Simulation summary

Within DFT (r2SCAN), PdPb2 in I4/mcm is found to have a formation energy per atom of -0.22 eV/atom.

Within r2SCAN+rVV10, CsLaS2 in P63/mmc is found to have a formation energy per atom of -2.15 eV/atom.